{"compound": "TiVRuSi₂", "space_group": "Pmc2₁, orthorhombic", "method": "PBEsol", "ΔE_f [eV/atom]": -0.65}
{"compound": "CsRbK₄Br₆", "space_group": "C2/m, monoclinic", "method": "PET-MAD-S 1.6 (machine-learned potential)", "ΔE_f [eV/atom]": -2.10}
{"compound": "AuAlSe₂", "space_group": "I4̄2d, tetragonal", "method": "PBEsol", "ΔE_f [eV/atom]": -0.44}
{"compound": "HfTiAu₈Zn₆", "space_group": "Cmmm, orthorhombic", "method": "r²SCAN", "ΔE_f [eV/atom]": -0.28}
{"compound": "BaPdO₃", "space_group": "P6₃mc, hexagonal", "method": "LDA", "remark": "doubtful: it includes the strain energy of another functional's geometry", "ΔE_f [eV/atom]": -1.76}
{"compound": "Rb₂ReBr₆", "space_group": "Fm3̄m, cubic", "method": "LDA", "remark": "not the ground state", "ΔE_f [eV/atom]": -1.28}
{"compound": "Y8InSe4", "space_group": "I4/m", "method": "r²SCAN", "ΔE_f [eV/atom]": -1.29}
{"compound": "V₆CrOs₃Ru₂", "space_group": "Immm, orthorhombic", "method": "PBEsol", "ΔE_f [eV/atom]": -0.27}
{"compound": "Sc2Zr2Se5S", "space_group": "Pm", "method": "r²SCAN", "ΔE_f [eV/atom]": -1.77}
{"compound": "chalcopyrite ZnSiP₂", "method": "PBEsol", "ΔE_f [eV/atom]": -0.32, "experiment": "formation enthalpy = -123.9 kJ/mol"}
{"compound": "Cs2Ga2AsPO", "space_group": "Cm", "method": "WC", "ΔE_f [eV/atom]": -0.96}
{"compound": "Zr₂TiPt₄Si₄", "space_group": "Immm, orthorhombic", "method": "r²SCAN", "ΔE_f [eV/atom]": -0.99}
{"compound": "La₈Sb₂Te₄SeS", "space_group": "C2/m, monoclinic", "method": "r2SCAN+SOC", "remark": "doubtful: it includes the strain energy of another functional's geometry", "ΔE_f [eV/atom]": -1.89}
{"compound": "CdHgMg₂SSe₃", "space_group": "Cm, monoclinic", "method": "PET-OMAD-S (machine-learned potential)", "ΔE_f [eV/atom]": -0.81}
{"compound": "Ir₂Pt", "space_group": "Cmcm, orthorhombic", "method": "vdW-DF", "remark": "doubtful: it includes the strain energy of another functional's geometry", "ΔE_f [eV/atom]": 0.12}
{"compound": "Ti3Ru2Fe", "space_group": "P4/mmm", "method": "r²SCAN", "ΔE_f [eV/atom]": -0.63}